First-principles data

α-cristobalite SiO2(101) with 4.9 single silanols per nm², C atom (in C2H6O3P; bonded to 3 H and O; one of 2 alike) of the adsorbed product of the step O-H* + PO(OMe)3 → O-PO(OMe)2* + MeOH, coverage 0.61 per nm² by r2SCAN ΔSCF on r2SCAN+rVV10 geometries (remark: its lab check passed, but had no case like this; the product may have lower forms) -> binding energy E_b of the carbon 1s level with respect to the vacuum level of the surface without adsorbates (calibrated to one measured line) 292.55 eV
amorphous Al2O3 with 7.2 OH groups/nm², C atom (in a molecule with no bond to the surface; bonded to 2 H and 2 C) of intact adsorbed (2,4-dimethylpentadienyl)(ethylcyclopentadienyl)ruthenium, at a coverage of 0.90/nm² by PBEsol ΔSCF on r2SCAN+rVV10 geometries (remark: its lab check passed, but had no case like this; one small patch, and a learned potential made the glass; the surface is metastable, as it has a lower form) -> binding energy E_b of the carbon 1s level with respect to the vacuum level of the surface without adsorbates (calibrated to one measured line) 289.93 eV
bare Ge(100), with buckled dimers (p(2×2)), C atom (bonded to H, 2 C and Pt) of intact adsorbed Pt(MeCp)Me3, coverage 0.78 per nm² by HSE06 ΔSCF on r2SCAN+rVV10 geometries (remark: its lab check passed, but had no case like this; partly dissociated, with a bond stretched by over 18%; at best metastable, as a reacted form is lower; less sure, as electrons probably drifted into a level that the hole pulls down) -> binding energy E_b of the carbon 1s level with respect to the vacuum level of the surface without adsorbates (calibrated to one measured line) 289.20 eV
pristine ruthenium (0001) substrate, C atom (in C5O5W; bonded to O and W, and to 3 Ru of the surface) of the adsorbed product of the step W(CO)6 → W(CO)5* + CO*, at a coverage of 0.99/nm² by RPBE ΔSCF on r2SCAN+rVV10 geometries (remark: its lab check passed, but had no case like this; the product may have lower forms) -> C 1s core-level binding energy (CLBE, Fermi-level reference, aligned to one measured peak) 285.30 eV